Computed values

According to r²SCAN+U, BaNd₂MnO₅ in I4/mcm, #140 has a modulus of elasticity in shear of 59 GPa and a Young's modulus E of 152 GPa. At the r²SCAN+U level, the (100) surface of V2SiO4 in Fd-3m shows a γ_surf of 1.8 J/m2. According to r²SCAN, NaMgBi in Pbca has a net magnetic moment μ of 0.0 Bohr magnetons per atom. At the HSE06 level, chrisstanleyite Ag₂Pd₃Se₄ shows a mean atomic volume of 20 Å3/atom.